Li3SeO4F (space group P-43m) | SevenNet-0 (machine-learned potential) (remark: without LO-TO splitting) | highest-frequency Γ mode without LO–TO splitting: 828 cm⁻¹
ordered Hf0.5Ti1.5Si (space group P-3m1) | GGA-PBEsol | single-crystal elastic constant C44: 82.64 GPa | νH: 0.269 | longitudinal sound speed in the polycrystalline material: 6.168 km s⁻¹ | vt (polycrystal): 3.470 km s⁻¹ | ΘD (elastic): 461.5 K